amorphous indium gallium zinc oxide with an atomic ratio of In:Ga:Zn = 1:1:2, Ga atom (neighbours O at 1.86, 1.93, 2.01 and 2.02 Å; H at 1.64 Å; nearest metal Zn at 3.11 Å; 1.64 Å from the defect) at interstitial H (charge -1; as H on metal; nearest metals Ga at 1.6 Å, In at 2.2 Å, Zn at 2.6 Å, Zn at 2.7 Å and Ga at 3.6 Å) / r2SCAN ΔSCF (remark: not checked against measurements; a learned potential made the glass; usually not the lowest form at this charge; includes a lasting rearrangement of the glass; without the cell's charged background, about 0.2 eV higher per unit of positive charge) / Ga 2p core-level binding energy shift relative to the Ga average in the defect-free film: -0.20 eV
ZnO(10-10) (wurtzite, clean surface), F atom (bonded to Mo; F-Mo 1.83 Å; one of 2 alike) of intact adsorbed MoF6, coverage 0.75 per nm² / r2SCAN on r2SCAN+rVV10 geometries (remark: at best metastable, as a reacted form is lower; a bond of the surface opens; less sure, as electrons probably drifted into a level that the hole pulls down) / Bader charge of F with the core hole (hole charge included): 0.05 e / increase in the adsorbate's Bader electron population with the core hole (an overestimate of the charge transfer): 0.43
polar orthorhombic (Pca21) ZrO2 with uncompensated vacancies on 1.56% of the O sites, (001) film at -2% biaxial strain, Zr32O63 cell, uniform polarization reversal with oxygen crossing the cation planes, through Pbcm / r2SCAN+rVV10 (remark: this method missed its lab check; real films switch at far lower fields) / theoretical intrinsic coercivity from the steepest slope of the polarization-reversal path, forward: 15.4 MV/cm / intrinsic Ec from the steepest slope of the path (backward): 15.6 MV/cm
ZrSi2 (space group Cmcm), Be migration by the vacancy mechanism, on Si's site, paired with a vacancy of Si, axes c < a < b / optB86b-vdW on r2SCAN geometries (remark: not checked against measurements; activation energies built on it missed their lab check) / diffusion barrier along [001]: 1.26 eV / upper bound on the barrier to 3D long-range migration, Em: 1.60 eV / E_saddle,max (solute hops) − E_min (solute–vacancy pair): 1.26 eV